Simulation summary

When MnRuBi$_{2}$P$_{2}$ (space group Pm, no. 6) is calculated with HSE06 hybrid DFT (remark: doubtful: it includes the strain energy of another functional's geometry), the formation energy from the elements is -0.13 eV atom⁻¹.